Al₃Co₃TaTi (Pmm2), pressure: 6 GPa
functional: DFT-PBE
theoretical bandgap energy: 0.0 eV

CdI2-type SnSe₂
functional: rVV10
bulk modulus B0: 35 GPa

Mg₃STe₂ (I-4m2)
functional: DFT (LDA)
remark: doubtful: it includes the strain energy of another functional's geometry
ΔEf: -1.0 eV atom⁻¹

Sc₅Lu₃Se (P-62m)
functional: r²SCAN+SOC
theoretical bandgap energy: 0.0 eV

HfW2Mo3N6 (P-3m1), +2.25% biaxial strain in the (11-20) plane
functional: DFT-PBEsol
a-axis length: 2.897 angstrom
unit-cell parameter c: 17.54 angstrom
mass per unit volume: 12.19 g cm⁻³
average distance from each atom to its closest neighbor: 2.188 angstrom
shortest N–neighbor distance in the first coordination shell: 2.170 angstrom
maximum distance from N to its first-shell neighbors: 2.288 angstrom

HfNbSi2O8 (P2), -3.6% uniaxial strain along [100]
functional: DFT-PBE
elastic strain energy: 6.898 meV atom⁻¹
σ (uniaxial, tension positive): -5.397 GPa

YBe₂N₂Cl (P-6m2)
functional: DFT-PBEsol
me*: 1.04 mₑ

PdCoOS (R3m), +2.4% uniaxial strain along [0001], other dimensions held
functional: PET-OMat-S (machine-learned potential)
elastic strain energy: 9.518 meV atom⁻¹
σ (uniaxial, tension positive): 9.298 GPa